Calculated properties

With r²SCAN, we obtain for intermetallic Co2TiIn (Fm-3m, No. 225) a real part ε_1 of the complex permittivity for 633 nm light of 13 and an imaginary part of the dielectric function at 633 nm of 24. With r²SCAN, we obtain for Ag3SeF2 (Immm, No. 71) a real part ε_1 of the complex permittivity for 633 nm light of 5.1 and an imaginary part of the dielectric function at 633 nm of 4.7.